Calculated properties

Compound, Symmetry, System, Method, Remark, Si-29 contact hyperfine constant [MHz], A_dip(²⁹Si) (A∥ = A_iso + 2A_dip) [MHz]
4H-SiC, P63mc, "vanadium (V, which isn't a vacancy) on Si's site next to a vacancy of C, 4H polytype, charge +1, spin 1, on the hexagonal site of C and the hexagonal site of Si, about C3v symmetry, nucleus: Si with 3 C at 1.86 Å, 2.95 Å from the atom with the most spin, mean of 3 alike", r2SCAN on HSE06 geometries, the isotropic part lacks core polarization, -8.90, -3.23